First-principles data

[r2SCAN + defect scattering theory] zirconium trialuminide in Pm-3m, No. 221 (remark: not checked against measurements; this defect holds the excess only below a site fraction of about 4e-04 at 400 °C): residual resistivity per at.% of excess Zr (dilute limit, with Al vacancy as the compensating defect) = 20.8 μΩ cm